Q: What does AM05 give for a neutral silicon-site vacancy (V_Si) (site 1 of 2) in GeSi₂N₄ (P2₁/m, no. 11) (simulation box of 28 atoms) (remark: doubtful)?
A: The M_tot per cell is 4 μ_B.

Task: estimate the DFT-PBEsol result for a neutral zinc-site vacancy (V_Zn) (site 3 of 3) in MgHgZn₃S₅ (Cm, no. 8) (simulation box of 30 atoms) (remark: doubtful: the moment doesn't fit the electron count, so bands are partly filled on this k-mesh).
Answer: M_tot per cell 0.895 μ_B and largest atomic spin magnetic moment 0.146 μ_B

Task: estimate the r²SCAN+D3(BJ)-ATM result for substitutional nitrogen on the oxygen site (N_O) (3-fold site) in zinc tungstate (P2/c, no. 13) (6.25% N substitution).
Answer: M_tot per cell 1 μ_B and largest atomic spin magnetic moment 0.628 μ_B

Task: estimate the DFT-PBEsol result for a neutral silver-site vacancy (V_Ag) in LiAgCl₂ (R3̄m, no. 166) (simulation box of 28 atoms) (remark: doubtful).
Answer: M_tot per cell 0.310 μ_B and largest atomic spin magnetic moment 0.024 μ_B

Q: What does PBEsol+D3 give for substitutional lead on the indium site (Pb_In) in In₄Sb₃As (P4̄3m, no. 215) (1 in every 16 substituted) (remark: doubtful)?
A: The M_tot per cell is 0.212 μ_B and the largest atomic spin magnetic moment is 0.040 μ_B.

Q: What does AM05 give for a neutral tantalum-site vacancy (V_Ta) in Li₂TaNbO₆ (R3, no. 146) (simulation box of 40 atoms)?
A: The M_tot per cell is 5 μ_B and the largest atomic spin magnetic moment is 0.965 μ_B.

Task: estimate the RPBE result for substitutional nitrogen on the oxygen site (N_O) (site 2 of 2) in ZnFe₂HfO₆ (R3, no. 146) (1 in every 24 substituted).
Answer: M_tot per cell 1 μ_B and largest atomic spin magnetic moment 3.866 μ_B

Task: estimate the DFT (LDA) result for Al substituting for Ni in PdNi (R-3m) (6.25% Al) (remark: doubtful).
Answer: M_tot per cell 14.04 μ_B

Q: What does DFT-PBE give for a neutral oxygen interstitial (Oᵢ) in cuprous oxide (Pn3̄m, no. 224) (simulation box of 24 atoms) (remark: doubtful: the moment doesn't fit the electron count, so bands are partly filled on this k-mesh)?
A: The M_tot per cell is 1.74 μ_B and the largest atomic spin magnetic moment is 0.349 μ_B.

Task: estimate the r²SCAN+D4 result for substitutional antimony on the silicon site (Sb_Si) in strontium metasilicate (Pm3̄m, no. 221) (1 in every 8 substituted).
Answer: M_tot per cell 0.926 μ_B and largest atomic spin magnetic moment 0.322 μ_B

Q: What does SCAN give for Al substituting for Si (site 2 of 3) in PbSiC2 (P3m1) (1 in 9) (remark: doubtful)?
A: The M_tot per cell is 0.250 μ_B and the largest atomic spin magnetic moment is 0.036 μ_B.

Q: What does PBEsol+D3(BJ) give for substitutional aluminum on the silicon site (Al_Si) (site 2 of 2) in GeSi₅N₈ (I4̄, no. 82) (10% Al substitution)?
A: The M_tot per cell is 1 μ_B and the largest atomic spin magnetic moment is 0.033 μ_B.

Task: estimate the DFT-PBEsol result for a neutral Na interstitial in NaNO2 (Imm2) (32-atom cell).
Answer: M_tot per cell 0.998 μ_B and largest atomic spin magnetic moment 0.085 μ_B

Q: What does DFT-r2SCAN give for a neutral nitrogen-site vacancy (V_N) (site 6 of 6) in Y₂Ga₂AlInN₆ (P1, no. 1) (simulation box of 36 atoms)?
A: The M_tot per cell is 1 μ_B and the largest atomic spin magnetic moment is 0.090 μ_B.

Task: estimate the DFT-PBEsol result for a neutral sodium-site vacancy (V_Na) in Na₂CaOF₂ (P4/mmm, no. 123) (simulation box of 24 atoms) (remark: doubtful).
Answer: M_tot per cell 1 μ_B

Task: estimate the DFT-PBEsol result for substitutional manganese on the iron site (Mn_Fe) in iron trigallide (P4₂/mnm, no. 136) (12.5% Mn substitution).
Answer: M_tot per cell 1 μ_B and largest atomic spin magnetic moment 0.789 μ_B

Q: What does DFT-r2SCAN give for substitutional nitrogen on the oxygen site (N_O) (3-fold site) in sodium chromate (Cmcm, no. 63) (4.17% N substitution)?
A: The M_tot per cell is 1 μ_B and the largest atomic spin magnetic moment is 0.509 μ_B.

Task: estimate the DFT-HSE06 result for substitutional antimony on the sulfur site (Sb_S) in zinc thiochromite (I4₁/amd, no. 141) (1 in every 16 substituted).
Answer: M_tot per cell 23 μ_B and largest atomic spin magnetic moment 2.872 μ_B

Task: estimate the PBE0 result for substitutional lithium on the zinc site (Li_Zn) in ZnGeCSe (I2₁2₁2₁, no. 24) (25% Li substitution) (remark: doubtful).
Answer: M_tot per cell 0.222 μ_B and largest atomic spin magnetic moment 0.066 μ_B

Task: estimate the AM05 result for a neutral nitrogen-site vacancy (V_N) (site 1 of 2) in beta-silicon nitride (P6₃/m, no. 176) (simulation box of 42 atoms).
Answer: M_tot per cell 1 μ_B and largest atomic spin magnetic moment 0.049 μ_B

Task: estimate the PBEsol+U result for substitutional manganese on the ruthenium site (Mn_Ru) in RuGeS (Pmn2₁, no. 31) (25% Mn substitution).
Answer: M_tot per cell 3 μ_B and largest atomic spin magnetic moment 3.592 μ_B

Q: What does PBE+D3(BJ) give for substitutional iodine on the sulfur site (I_S) (site 2 of 6) in Sn₂S₃Se (P3m1, no. 156) (5.56% I substitution) (remark: doubtful)?
A: The M_tot per cell is 0.317 μ_B and the largest atomic spin magnetic moment is 0.025 μ_B.

Task: estimate the DFT-HSE06 result for substitutional lead on the gallium site (Pb_Ga) in InGaSe₂ (R3m, no. 160) (14.3% Pb substitution).
Answer: M_tot per cell 1 μ_B and largest atomic spin magnetic moment 0.122 μ_B

Q: What does PW91 give for substitutional chlorine on the oxygen site (Cl_O) (site 2 of 4) in calcium orthogermanate (P2₁/c, no. 14) (1 in every 16 substituted)?
A: The M_tot per cell is 1 μ_B and the largest atomic spin magnetic moment is 0.275 μ_B.

Q: What does DFT (LDA) give for substitutional chlorine on the sulfur site (Cl_S) (5-fold site) in Sr₂SnS₄ (Ama2, no. 40) (12.5% Cl substitution) (remark: doubtful)?
A: The M_tot per cell is 0.001 μ_B and the largest atomic spin magnetic moment is 0.000 μ_B.

Q: What does DFT-HSE06 give for Bi substituting for Se (site 4 of 4) in InGa3Se4 (P3m1) (1 in 16) (remark: doubtful)?
A: The M_tot per cell is 0.500 μ_B and the largest atomic spin magnetic moment is 0.222 μ_B.

Task: estimate the DFT-PBEsol result for substitutional nitrogen on the oxygen site (N_O) (next to 2 Ti) in PZT 50/50 (Pmm2, no. 25) (1 in every 24 substituted).
Answer: M_tot per cell 1 μ_B and largest atomic spin magnetic moment 0.506 μ_B

Task: estimate the DFT-r2SCAN result for a neutral titanium-site vacancy (V_Ti) in cubic strontium titanate (Pm3̄m, no. 221) (simulation box of 40 atoms) (remark: doubtful: the moment doesn't fit the electron count, so bands are partly filled on this k-mesh).
Answer: M_tot per cell 3.333 μ_B and largest atomic spin magnetic moment 0.404 μ_B

Task: estimate the DFT-PBE result for substitutional nitrogen on the selenium site (N_Se) in MoSeTe (P6̄m2, no. 187) (1 in every 8 substituted) (remark: doubtful: the moment doesn't fit the electron count, so bands are partly filled on this k-mesh).
Answer: M_tot per cell 0.718 μ_B and largest atomic spin magnetic moment 0.141 μ_B

Q: What does r²SCAN+rVV10 give for a neutral In vacancy (site 2 of 6) in GaIn6P7 (R3m) (42-atom cell) (remark: doubtful: the moment doesn't fit the electron count, so bands are partly filled on this k-mesh)?
A: The M_tot per cell is 1.518 μ_B and the largest atomic spin magnetic moment is 0.220 μ_B.

Task: estimate the HSE03 result for substitutional lead on the lutetium site (Pb_Lu) in LuScB₂S₆ (R3̄, no. 148) (1 in every 4 substituted) (remark: doubtful).
Answer: M_tot per cell 1 μ_B

Task: estimate the DFT-PBEsol result for a neutral fluorine interstitial (Fᵢ) in cubic cadmium fluoride (simulation box of 24 atoms).
Answer: M_tot per cell 1 μ_B and largest atomic spin magnetic moment 0.433 μ_B